First-principles data

Within DFT-r2SCAN, a Sn_As center in BeZnGe2As4 in I-42m, no. 121 (1 in 16) (remark: doubtful) is found to have a ΔE_sub of 1.4 eV.
Hf2TaAu in P4/mmm, no. 123 was studied in DFT-PBEsol, where its elastic constant C44 equals 83.26 GPa.
ordered Cd2SnSe1.5S2.5 in Pm, no. 6 was studied in DFT-PBEsol, where its volume per atom equals 27 Å^3/atom.
A V_In^× center (site 3 of 3) in In5GaP4Sb2 in C222, no. 21 (24-atom cell, from the pure elements) was studied in DFT (LDA) (remark: doubtful: it includes the strain energy of another functional's geometry), where its ΔEf equals 3.6 eV.
Within DFT-r2SCAN, the YZnSbO (100) surface in P4/nmm, no. 129 (6.1 Å film) is found to have an average nearest-neighbour interatomic distance of 2.381 Å, a height difference between the highest and lowest nuclei in the film of 4.927 Å and a minimum distance between any two atoms of 2.104 Å.
Within HSEsol, the YPtPdIn (110) surface in F-43m, no. 216 (11.8 Å film) is found to have an E_vac − EF of 3.7 eV.
BaOsFeO6 in P312, no. 149 was studied in DFT-PBEsol (remark: doubtful), where its lowest zone-centre optic mode frequency (negative when imaginary) equals 87.93 cm^-1.
Within DFT-r2SCAN, the Co3Zn2Ge2 (0001) surface in R-3m, no. 166 (12.9 Å film) is found to have a specific surface energy of 1.4 J m-2.